First-principles data

[rev-vdW-DF2] N/Ti-terminated TiN(100) with adsorbed Ti(HF)(NH)F₃ (remark: some starts fell apart, so it may be short-lived): minimum bond length from adsorbed-species titanium to surface nitrogen = 1.95 Å, shortest bond from adsorbate Ti to surface Ti = 2.81 Å, minimum bond length from adsorbed-species fluorine to surface titanium = 2.07 Å, minimum bond length from adsorbed-species nitrogen to surface titanium = 2.05 Å, largest Ti-F bond length inside the adsorbate = 2.24 Å, F–H bond length in the adsorbate = 0.98 Å